Computed values

## barium pernitride (BaN2) (space group C2/c), (10-1) slab, BaN2 termination above BaN2
r2SCAN meta-GGA results
Δz of surface N (positive away from the slab center): 0.01 Å
Δz of surface Ba (positive away from the slab center): -0.11 Å

## A15 PtNb3 (space group Pm-3n), (111) slab, a half layer of Pt termination above 3 Nb
r2SCAN meta-GGA results
Δz of surface Pt (positive away from the slab center): -0.39 Å

## ZnAu3Mg2 (space group P4/mmm), (100) slab, a half layer of Mg2Zn termination above 3 Au
r2SCAN meta-GGA results
Δz of surface Mg (positive away from the slab center): -0.20 Å
Δz of surface Zn (positive away from the slab center): -0.35 Å

## Ti3P-type Nb3Si (space group P42/n), (100) slab, Nb termination above Si
r2SCAN meta-GGA results
Δz of surface Nb (positive away from the slab center): -0.26 Å